crystal  space group  theory  result
tetragonal CsBaClI2  P4/mmm, no. 123  MACE-MPA-0 (machine-learned potential)  formation energy -2.00 eV per atom
Gd10CoSn3  P63/mmc  PBE+U  volume 29.6 Å³ per atom